First-principles data

Calculations on BAs (F-43m) with 3.12% of the B atoms replaced by Zn (1.1×10²¹ cm⁻³) (neutral dopants arranged periodically, fixed undoped r2SCAN cell, without spin-orbit interaction) with r²SCAN (remark: not checked against measurements) yield a hole–dopant coupling strength (RMS matrix element × cell volume, Δk = 0.66 Å⁻¹, 0.48 eV from the VBM) of 110 eV Å³. With TASK on r2SCAN geometries, we obtain for AlP (F-43m) with Be on 1.56% of the Al sites (3.8×10²⁰ cm⁻³) (periodic array of neutral dopants, at the undoped r2SCAN lattice, no spin-orbit coupling) (remark: not checked against measurements) a hole–dopant coupling strength (RMS matrix element × cell volume, Δk = 0.50 Å⁻¹, 0.12 eV from the VBM) of 33 eV Å³. Calculations on ZnTe (space group F-43m) doped with 5.6×10²⁰ cm⁻³ Cu occupying 3.12% of the Zn sublattice (regular array of uncharged dopant atoms, r2SCAN+rVV10-optimized cell of the undoped host, spin-orbit effects omitted) with TASK on r2SCAN geometries (remark: not checked against measurements) yield a hole–dopant coupling strength (RMS matrix element × cell volume, Δk = 0.52 Å⁻¹, 0.21 eV from the VBM) of 130 eV Å³. Calculations on GaSb (F-43m) with Sn on 3.12% of the Sb sites (5.5×10²⁰ cm⁻³) (periodic array of neutral dopants, at the undoped r2SCAN+rVV10 lattice, no spin-orbit coupling) with r²SCAN (remark: not checked against measurements) yield a hole–dopant coupling strength (RMS matrix element × cell volume, Δk = 0.52 Å⁻¹, 0.30 eV from the VBM) of 72 eV Å³. With HSE06 on r2SCAN geometries, we obtain for GaP (F-43m) with Mg on 6.25% of the Ga sites (1.5×10²¹ cm⁻³) (periodic array of neutral dopants, at the undoped r2SCAN lattice, no spin-orbit coupling) (remark: not checked against measurements) a hole–dopant coupling strength (RMS matrix element × cell volume, Δk = 0.81 Å⁻¹, 0.29 eV from the VBM) of 54 eV Å³. Calculations on InSb (F-43m) with Sn on 3.12% of the Sb sites (4.5×10²⁰ cm⁻³) (periodic array of neutral dopants, at the undoped r2SCAN+rVV10 lattice, no spin-orbit coupling) with r²SCAN (remark: not checked against measurements) yield a hole–dopant coupling strength (RMS matrix element × cell volume, Δk = 0.48 Å⁻¹, 0.25 eV from the VBM) of 86 eV Å³. Calculations on P-4m2 GaAlAs2 with 3.4×10²⁰ Zn atoms/cm³ occupying 3.12% of the Al positions (periodically doped ordered alloy, neutral impurities, r2SCAN cell parameters from before doping, excluding SOC) with TASK on r2SCAN geometries (remark: not checked against measurements) yield a hole–dopant coupling strength (RMS matrix element × cell volume, Δk = 0.48 Å⁻¹, 0.17 eV from the VBM) of 53 eV Å³. With TASK on r2SCAN geometries, we obtain for InSb (space group F-43m) doped with 4.5×10²⁰ cm⁻³ Ca occupying 3.12% of the In sublattice (regular array of uncharged dopant atoms, r2SCAN+rVV10-optimized cell of the undoped host, spin-orbit effects omitted) (remark: not checked against measurements) a hole–dopant coupling strength (RMS matrix element × cell volume, Δk = 0.48 Å⁻¹, 0.25 eV from the VBM) of 53 eV Å³. Calculations on Ge (Fd-3m) with Zn on 3.12% of the Ge sites (1.4×10²¹ cm⁻³) (periodic array of neutral dopants, at the undoped r2SCAN lattice, no spin-orbit coupling, conduction band edge taken at L) with LAK on r2SCAN geometries (remark: not checked against measurements) yield a hole–dopant coupling strength (RMS matrix element × cell volume, Δk = 0.78 Å⁻¹, 0.40 eV from the VBM) of 160 eV Å³. Calculations on AlP (F-43m) with Cd on 3.12% of the Al sites (7.6×10²⁰ cm⁻³) (periodic array of neutral dopants, at the undoped r2SCAN lattice, no spin-orbit coupling) with TASK on r2SCAN geometries (remark: not checked against measurements) yield a hole–dopant coupling strength (RMS matrix element × cell volume, Δk = 0.57 Å⁻¹, 0.15 eV from the VBM) of 100 eV Å³. Calculations on GaAs (space group F-43m) doped with 6.9×10²⁰ cm⁻³ Sn occupying 3.12% of the As sublattice (neutral dopants arranged periodically, fixed undoped r2SCAN cell, without spin-orbit interaction) with TASK on r2SCAN geometries (remark: not checked against measurements) yield a hole–dopant coupling strength (RMS matrix element × cell volume, Δk = 0.55 Å⁻¹, 0.27 eV from the VBM) of 160 eV Å³. Calculations on ZnSe (space group F-43m) doped with 3.4×10²⁰ cm⁻³ Li occupying 1.56% of the Zn sublattice (neutral dopants arranged periodically, fixed undoped r2SCAN cell, without spin-orbit interaction) with LAK on r2SCAN geometries (remark: not checked against measurements) yield a hole–dopant coupling strength (RMS matrix element × cell volume, Δk = 0.48 Å⁻¹, 0.13 eV from the VBM) of 25 eV Å³.